Simulation summary

[r²SCAN] RhSnS (P21/c) (remark: without LO-TO splitting): maximum zone-center phonon frequency (no LO-TO splitting) = 392 cm⁻¹
[r²SCAN] half-Heusler DyNiBi (remark: without LO-TO splitting): maximum zone-center phonon frequency (no LO-TO splitting) = 166 cm⁻¹